| Compound | Space group | Case | Theory | Remark | Result |
|---|---|---|---|---|---|
| CaZnAl | P4/nmm, tetragonal | - | GGA-PBEsol | doubtful | Drude plasma energy (mean over directions) 4.782 eV; Drude plasma energy (in the basal plane) 5.497 eV; Drude plasma energy (along c) 2.856 eV; resistivity times mean free path, ρλ (along c) 34.38 10⁻¹⁶ Ω m² |
| Be5Hf | P6/mmm | - | r2SCAN meta-GGA | - | phonon-limited resistivity at 300 K 27.1 μΩ cm |
| Bi2P2Te4I3Br | Cm | - | r2SCAN+D3(BJ) | - | density 5.839 g/cm³; mean distance to the nearest neighbour 2.807 Å; lattice constant a 13.64 Å; lattice constant b 8.210 Å; lattice constant c 9.855 Å; β of the conventional cell 131.6 ° |
| Y4RuZn3 | P4/mmm | - | PET-OMat-S (machine-learned potential) | - | elastic constant C44 33.66 GPa; Poisson's ratio (Hill average) 0.279; longitudinal speed of sound in a polycrystal 4.282 km/s; transverse speed of sound in a polycrystal 2.370 km/s; elastic Debye temperature 280.1 K |
| Mg4Cd2Te5Se | P1 | - | DFT-LDA | - | hole mass (harmonic mean over directions) 0.336 m_e; energy of mixing from Mg2CdTe3 and Mg2CdSe3 in the Cc structure 10.41 meV/atom |
| LuSbBr6 | C2, monoclinic | - | rVV10 | - | theoretical smallest direct gap 2.924 eV |
| CdHg2Se3 | P3m1 | - | GGA-PBEsol | without LO-TO splitting | highest zone-center phonon frequency 182 cm-1 |
| ScTlSSe | P-6m2, hexagonal | - | GGA-PBEsol | - | elastic Debye temperature 250.5 K |
| TiGeP2O | Cc, monoclinic | - | LAK | - | formation energy -0.82 eV/atom |
| AuCd-type MoPt | - | applied [010]–[001] shear of +3.6% | PBEsol+SOC | - | density of states within about 0.2 eV of the Fermi level 0.769 states/eV per atom; mean Fermi velocity 3.475 10⁵ m/s |
| NbRh2 | Cmcm, orthorhombic | - | r2SCAN+rVV10 | - | density of states within about 0.2 eV of the Fermi level 0.838 states/eV per atom |
| MgHfIrTl | F-43m, cubic | - | DD-r2SCANH | - | theoretical smallest direct gap 1.405 eV |
| Ag2CuBiO4 | P1 | - | GAM | - | density of states within about 0.2 eV of the Fermi level 0.590 states/eV per atom |
| W2RuCu | Cmmm | on the lattice of W2RuPt | GGA-PBEsol | - | phonon-limited resistivity at 300 K 17.6 μΩ cm |
| MgBi4O8 | P-1, triclinic | ε_biax = +1% in the (001) plane | r2SCAN meta-GGA | - | theoretical smallest direct gap 1.195 eV |
| indium monoarsenide | P4/nmm, tetragonal | - | DFT-LDA | - | mean Fermi velocity 4.520 10⁵ m/s |